| Crystal | Symmetry | Method | Mean distance from the Al site to its 4 nearest neighbours [Å] |
|---|---|---|---|
| Al4PAs3 | Cm | PBE | 2.458 |